r²SCAN gives CoMnS₂ (I4̄2d) a volumetric mass density of 3.80 g cm⁻³, an energy relative to the most stable decomposition products of 7 meV per atom and an E_coh per atom of 4.27 eV/atom.

r²SCAN gives Sr₂CaMoO₆ (P2₁/c) a magnetization M of 0.00 μB/atom.